DFT results

a-Ga-Zn-O (cation ratio Ga:Zn = 5:1), Ga atom (bonded to 4 O; 3.74 Å from the defect) at interstitial H (charge -1; as a hydroxyl; nearest metals Ga at 2.4 Å, Zn at 2.5 Å, Zn at 2.5 Å, Ga at 2.6 Å and Ga at 2.7 Å) | r2SCAN (remark: not checked against measurements; a learned potential made the glass; metals trap two of the electrons; includes a lasting rearrangement of the glass; without the cell's charged background, about 0.2 eV higher per unit of positive charge; with the core hole its sign may differ) | Ga 1s binding energy shift in the initial-state approximation, relative to the Ga mean in the pristine film 0.19 eV | initial-state chemical shift of the Ga 1s XPS binding energy from the same atom's defect-free value -0.06 eV